First-principles data

## aqueous-phase attack of the HF₂⁻ ion that cleaves the Si–N bond of Si(OH)₃-NH₂ (a cluster representing silicon nitride), 3 extra explicit H2O, [etchant] = 1 M, associative pathway
LC-ωPBE-D3(BJ)/SMD//B3LYP-D4 results
remark: this method missed its lab check; the change with temperature is unreliable; ωB97M-V's Si-N barriers are far below those from measured etch rates
log10 k (Eyring, per bond, k in s⁻¹, 80 °C, 1 M etchant): 6.0

## sinoite (disilicon dinitride oxide), B–vacancy complex (BSi–VN), charge -1, spin 1/2, about C1 symmetry, nucleus: O with 1 B at 1.42 Å and 1 Si at 1.62 Å, 1.42 Å from the atom with the most spin
HSE06 results
remark: this charge is never the stable one
¹⁷O principal hyperfine coupling constant (smallest in magnitude): -51.1 MHz
¹⁷O principal hyperfine coupling constant (middle by magnitude): -51.5 MHz
oxygen-17 hyperfine interaction tensor eigenvalue farthest from zero: -63.8 MHz
core-polarization contribution to the ¹⁷O isotropic hyperfine coupling constant: 2.02 MHz

## gas-phase reaction e + C₂F₅ → CF₃CF + F⁺ + 2e, parent molecule: pentafluoroethyl radical
r2SCAN-D4//ωB97X-D3(BJ) results
remark: not checked against measurements
E_th (thermochemical, 0 K): 22.67 eV

## zinc-blende gallium(III) antimonide, Ge at the Sb position (GeSb), charge state -1, free-carrier scattering neglected, defect concentration 1 × 10²⁰ cm⁻³
PBEsol (partly with r2SCAN force constants) + T-matrix and Boltzmann transport results
remark: the same calculation in r2SCAN missed its lab check on dopants that give free carriers; the defect's scattering is probably a little low; the host's gap nearly or wholly closes in this functional
mean defect-induced phonon scattering rate at 0.5 THz: 0.014 ns⁻¹
mean defect-induced phonon scattering rate at 1 THz: 0.40 ns⁻¹
mean defect-induced phonon scattering rate at 1.5 THz: 6.6 ns⁻¹
mean defect-induced phonon scattering rate at 2 THz: 10 ns⁻¹
mean defect-induced phonon scattering rate at 3 THz: 3.7 ns⁻¹

## gas-phase protolysis Pt(acac)2 + HCOOH → Pt(HCOO)(acac) + Hacac, Hacac: acetylacetone (enol), acac: acetylacetonate
transition-state theory with Eckart tunneling on ωB97M-V//ωB97X-D3(BJ) results
remark: this method missed its lab check on rates; part of the path wasn't followed, so the barrier may be higher
base-10 logarithm of the high-pressure-limit probability of reaction per collision at 100 °C: -10.3
base-10 logarithm of the high-pressure-limit probability of reaction per collision at 200 °C: -9.2
base-10 logarithm of the high-pressure-limit probability of reaction per collision at 300 °C: -8.4
base-10 logarithm of the high-pressure-limit probability of reaction per collision at 400 °C: -7.9

## the reaction CHCHC* + O* → CCHC* + OH* on Ru(0001)
RPBE//rev-vdW-DF2 results
barrier height from the separately adsorbed reactants: 1.76 eV

## bixbyite In2O3 in Ia-3, Si on In's site next to interstitial O, charge +2, spin 1/2, on the In site with 6 O at a mean 2.19 Å, about C1 symmetry, nucleus: O with 1 O at 1.32 Å and 3 In at 2.21 to 2.49 Å, 1.32 Å from the atom with the most spin
DD-PBE0 on HSE06 geometries results
¹⁷O isotropic hyperfine coupling constant: -30.9 MHz
oxygen-17 anisotropic hyperfine constant b, defined by A∥ = a + 2b: -61.8 MHz
¹⁷O quadrupolar coupling constant C_Q: -14.6 MHz
local spin population from Voronoi analysis: 0.339 electrons

## calcium- and titanium-codoped wurtzite AlN, with 8.33% and 8.33% of cation sites occupied, respectively, (0001) growth plane, +2% biaxial strain, disorder represented by a single quasi-random Al₄₀Ca₄Ti₄N₄₈ supercell
r2SCAN+rVV10 results
average effective coordination number of N: 3.7
average bond length of N: 1.921 Å

## Au in Fm-3m, Re on Au's site at the top of the slip by 1/6[11-2] on (111)
r²SCAN results
remark: not checked against measurements
E_seg at the site nearest the fault plane, negative for binding: 0.100 eV
minimum segregation energy among sites near the fault, negative if attractive: 0.009 eV
change in fault energy per 1% of sites, estimated for a dilute random solid solution: 5.2 mJ/m²

## Ni(iPr-amd)2 adsorbed on Ni/Si-terminated NiSi(111) precovered with 2.6 Si per nm², 1.54 nm² cell, iPr-amd: N,N'-diisopropylacetamidinate
optB88-vdW//rev-vdW-DF2 results
remark: the same calculation in rev-vdW-DF2 missed its lab check on clean surfaces; the surface itself rearranges; the layer rearranges into a higher form than its reference, and a lower one may exist; it binds differently on the clean surface
adsorption energy relative to that on the clean surface (positive = destabilized): 0.24 eV

## [Cu(CN)(H₂O)₃] in aqueous solution, roughly tetrahedral, singlet, ligand bound by 1 C; ligand, in any protonation state: cyanide
B3LYP-D4/C-PCM with no outer waters results
highest normal-mode frequency (harmonic): 3839 cm⁻¹

## C in Fd-3m, interstitial P, with the pure elements as reservoirs
r2SCAN with HSE06 band edges results
remark: a lower state may be missing; not checked against measurements
E_form (E_F at midgap): 15.04 eV
ground-state defect charge for E_F − E_V = E_g/2: 0.00 e